First-principles data

Task: estimate the PBEsol on HSE06 geometries result for C on N's site in β-Si3N4 (space group P63/m) (charge 0, spin 1/2, on the N site with 3 Si at a mean 1.73 Å, about C3h symmetry, nucleus: N with 3 Si at 1.74 Å, 2.84 Å from the atom with the most spin, mean of 2 alike).
Answer: isotropic hyperfine parameter A_iso of ¹⁴N 5.91 MHz, axial part b of the ¹⁴N hyperfine interaction (A∥ = a_iso + 2b) 4.12 MHz, ¹⁴N NQCC -1.68 MHz and site spin magnetisation (Voronoi-cell integration) 0.078 electrons